- tetragonal PdZr2H2(100) surface (I4/mmm, no. 139), 4.7-Å-thick slab: HSE06 hybrid DFT calculated band-gap energy 0.00 eV
- cubic InCaF6(001) surface (Fm-3m, no. 225), 17.2-Å-thick slab: r2SCAN+D3(BJ) calculated band-gap energy 0.00 eV
- Ca3Mg2In2 (Immm), (100) surface, 9.3 Å film: DFT (PBEsol) calculated band-gap energy 0.00 eV
- La4GaSb (C2/c), (100) surface, 8.2 Å film: HSE06 hybrid DFT calculated band-gap energy 0.00 eV
- monoclinic Bi2AgO3F (P21/m, no. 11): HSE06 hybrid DFT calculated band-gap energy 2.86 eV
- NiAg2Cu3Ir (Cm): HSE06 hybrid DFT calculated band-gap energy 0.00 eV
- orthorhombic InSnAuSe3(010) surface (Cmcm, no. 63), 13.9-Å-thick slab: DFT-LDA calculated band-gap energy 0.95 eV
- tetragonal GaCuZr4(101) surface (P4/mcc, no. 124), 8.1-Å-thick slab: EV93 calculated band-gap energy 0.00 eV